When the reaction O-H* + CoCp2 → O-Co(C5H5)* + CpH (CoCp2 = bis(cyclopentadienyl)cobalt) on a-HfO2 with a surface OH coverage of 6.7 per nm² (supercell area 1.19 nm², p_gas = 10 Pa) is calculated with transition-state theory on optB88-vdW//r2SCAN+rVV10 (remark: not checked against measurements; its electronic state is in doubt; one patch of a glass that a learned potential made), the log10[k_des(product) (s⁻¹)] at 250 °C is 10.7.
We ran transition-state theory on optB88-vdW//r2SCAN+rVV10 on the reaction O-H* + Ru(EtCp)2 → O-Ru(EtCp)* + EtCpH (Ru(EtCp)2 = bis(ethylcyclopentadienyl)ruthenium) at a full inhibitor layer of dichlorodimethylsilane (bound by SiMe2Cl2 + H* → SiC2H6Cl* + HCl; 2.8 per nm²), less one molecule per cell, on a-SiO2 with a surface OH coverage of 4.1 per nm² (supercell area 1.45 nm², p_gas = 10 Pa) (remark: not checked against measurements; one patch of a glass that a learned potential made; the slab has a lower form; with estimated vibrations) and found that its log10[k_des(product) (s⁻¹)] at 250 °C is 13.0.